rev-vdW-DF2 predicts that the band of the Mo-O stretch of O bonded to Mo (one mode per cell) at the reacting site before the step O-MoOCl3* + H2S → O-MoOCl2(SH)* + HCl (earlier: MoOCl4 binds at O-H and loses Cl as HCl) on hydroxylated α-cristobalite SiO<sub>2</sub>(101) (single silanols, 4.9 OH/nm²) (A<sub>cell</sub> = 1.6 nm²) has a mean length of the stretching bonds of 1.666 Å.